DFT results

α-cristobalite SiO2(101) with 4.9 single silanols per nm², N atom (in C12H31MoN4; bonded to C and Mo) of the adsorbed product of the step O-H* + Mo(NtBu)2(NMe2)2 → O-Mo(NtBu)(NHtBu)(NMe2)2*, coverage 0.61 per nm² by HSE06 ΔSCF on r2SCAN+rVV10 geometries (remark: its lab check passed, but had no case like this; the product may have lower forms) -> nitrogen 1s ionisation energy referred to the adsorbate-free surface's vacuum level after calibration against a single measured line 403.55 eV
amorphous HfO2 with 6.7 OH/nm², tetrakis(ethylmethylamido)hafnium adsorbed on a full inhibitor layer of acetylacetone (enol) (bound by Hacac + OH* → C5H7O2* + H2O; 3.3 per nm²), less one molecule per cell,, 1.19 nm² cell, gas at 10 Pa by transition-state theory on HSE06-D3(BJ)//r2SCAN+rVV10 (remark: not checked against measurements; crowded by its periodic images; one patch of a glass that a learned potential made; with estimated vibrations) -> log10 θeq of the intact molecule at 250 °C, neglecting reactions -7.6
bare Cu(111), (cyclopentadienyl)tris(dimethylamido)hafnium adsorbed on a full inhibitor layer of CF3COOH (bound by CF3COOH → C2O2F3* + ½ H2; 6.1 per nm²), less one molecule per cell,, 1.48 nm² cell by transition-state theory on r2SCAN+rVV10 (remark: not checked against measurements; the adsorbed precursor is ionized, so this holds only at about one per cell; with estimated vibrations) -> Arrhenius activation energy of molecular desorption at 250 °C 0.82 eV, log10 of the frequency factor for molecular desorption in s⁻¹ at 250 °C 19.1, log10[k_des,mol (s⁻¹)] at 150 °C 9.3, log10[k_des,mol (s⁻¹)] at 250 °C 11.2, log10[k_des,mol (s⁻¹)] at 350 °C 12.4
monoclinic zirconium(IV) oxide, N-on-O substitution (NO), charge +2, spin 1/2, on the O site with 3 Zr at a mean 2.09 Å, about C1 symmetry, nucleus: Zr with 6 O at 2.06 to 2.27 Å and 1 N at 2.26 Å, 2.26 Å from the atom with the most spin by DD-PBE0 on HSE06 geometries (remark: the isotropic part is numerically unsure by about 3 MHz; the isotropic part lacks core polarization) -> ⁹¹Zr Fermi contact term A_iso 8.45 MHz
the reaction SiCl3N(C(CH3)(NCH3))(CH3)* → SiCl2N(C(CH3)(NCH3))(CH3)* + Cl* on Ni-terminated δ-Ni2Si(100) (axes b < a < c) by RPBE//rev-vdW-DF2 (remark: DFT didn't follow the whole path) -> energy of the activated complex relative to the reactant in the gas phase 0.92 eV
a free-standing (-111) film of 5 cation layers cut from monoclinic (P21/c) Hf0.5Zr0.5O2, Hf and Zr in alternate planes, with 3 HCl taken up on each face per 44 Å² cell by r2SCAN on r2SCAN+rVV10 geometries (remark: not checked against measurements) -> E_surf (mean of both faces, relative to the crystal and free HCl at 0 K) -0.24 J/m2, total energy referenced to the bulk monoclinic (P21/c) crystal and isolated HCl molecules at T = 0 K -66.1 meV per cation, integral adsorption energy per HCl, starting from the uncovered film (negative for exothermic uptake) -1.315 eV
TiSi2O6 (amorphous), one H2 molecule, at one cell's lowest site, centred 3.13 Å from the nearest atom of the undisturbed glass, closest contact H to O 2.84 Å by r2SCAN+rVV10 (remark: not checked against measurements; a learned potential made the glass) -> insertion energy (from the gas phase, negative when bound) -0.13 eV, zero-point vibrational energy (ZPVE) correction to the solution energy 0.06 eV
HCO adsorbed on a (0001) ruthenium surface already carrying 1.3 ethylcyclopentadienyl ligands per square nanometer, 1.59 nm² cell by rev-vdW-DF2 (remark: an adsorbed state may be short-lived) -> net adsorbate charge (Bader partitioning of the electron density) -0.50 e, work function shift upon adsorption -0.07 eV, largest harmonic frequency of the adsorbed species 2830 cm-1
the gas-phase dissociative electron attachment e⁻ + SiMe3 → SiMe2⁻ + CH3 by B2GP-PLYP-D3(BJ)//ωB97X-D3(BJ) (remark: not checked against measurements) -> thermochemical threshold at 0 K 2.27 eV
H-covered, 2×2-reconstructed In0.5Ga0.5P(001) surface, reaction InCH3(g) + H* → InH(CH3)* (insertion in a surface bond) at a surface P atom, one H on each dimer, 1.28 nm² cell by transition-state theory on RPBE//r2SCAN+rVV10 (remark: not checked against measurements; one random arrangement of the alloy) -> log10 of the number of barrier crossings per second per free site from the gas at 1 Torr, 400 °C -1.5, log10 of the number of barrier crossings per second per free site from the gas at 1 Torr, 550 °C -0.8, log10 of the number of barrier crossings per second per free site from the gas at 1 Torr, 700 °C -0.2
a-In2O3, In atom (bonded to 5 O and 1 H; to 6 O without the defect; 2.00 Å from the defect) at an O vacancy holding two H (charge +2; as one H on metal and a hydroxyl; the missing O was bonded to 4 In; nearest metals In at 1.9 Å, In at 2.2 Å, In at 2.3 Å, In at 2.5 Å and In at 3.7 Å) by HSE06 on r2SCAN geometries (remark: such values missed their lab check, which had only other elements; a learned potential made the glass) -> ¹¹⁵In quadrupolar coupling constant C_Q 227 MHz
reaction SnFBr(g) + e⁻ → SnBr(g) + F⁻(g) by PBE0-D3(BJ)//ωB97X-D3(BJ) (remark: not checked against measurements) -> thermochemical threshold at 0 K 1.69 eV